Simulation summary

## wurtzite AlN (P63mc), Li on Al's site next to Li on Al's site, charge -1, spin 1/2, about C1 symmetry, nucleus: Al with 4 N at 1.85 to 1.95 Å, 1.95 Å from the atom with the most spin
r²SCAN on HSE06 geometries results
remark: the ground state is unsure
e²qQ/h of ²⁷Al: 11.0 MHz
integrated spin magnetization in the atom's Voronoi volume: 0.002 electrons

## θ-Al₂O₃, (Mg_Al–Mg_Al) defect complex, charge +1, spin 3/2, on the Al site with 4 O at a mean 1.77 Å and the Al site with 6 O at a mean 1.93 Å, about C1 symmetry, nucleus: Al with 6 O at 1.88 to 1.93 Å, 1.88 Å from the atom with the most spin
r²SCAN on HSE06 geometries results
e²qQ/h of ²⁷Al: 2.05 MHz
integrated spin magnetization in the atom's Voronoi volume: -0.007 electrons

## monoclinic HfO₂ (P2₁/c), (Al_Hf–Nb_Hf) defect complex, charge +1, spin 1/2, about C1 symmetry, nucleus: Al with 6 O at 1.84 to 2.09 Å, part of the defect, 2.07 Å from the atom with the most spin
PBEsol on HSE06 geometries results
remark: a lower, rearranged state exists; the sign means little, as η is near 1
e²qQ/h of ²⁷Al: -5.28 MHz

## zircon-type HfO₄Si, (Al_Si–Ti_Hf) defect complex, charge 0, spin 1/2, about Cs symmetry, nucleus: Al with 4 O at 1.70 to 1.83 Å, part of the defect, 1.83 Å from the atom with the most spin
DD-PBE0 on HSE06 geometries results
remark: the sign means little, as η is near 1
e²qQ/h of ²⁷Al: 13.3 MHz

## HfO₄Zr (Pc), (Al_Hf–Ta_Hf) defect complex, polar orthorhombic phase, Hf and Zr in alternate (001) planes, charge +1, spin 1/2, about C1 symmetry, nucleus: Al with 6 O at 1.91 to 1.98 Å, part of the defect, 1.95 Å from the atom with the most spin
hybrid DFT (HSE06) results
e²qQ/h of ²⁷Al: 3.31 MHz
ηQ: 0.40
integrated spin magnetization in the atom's Voronoi volume: -0.009 electrons
s-orbital spin population in the atom's PAW sphere: -0.003 electrons
p-orbital spin population in the atom's PAW sphere: -0.004 electrons
d-orbital spin population in the atom's PAW sphere: -0.001 electrons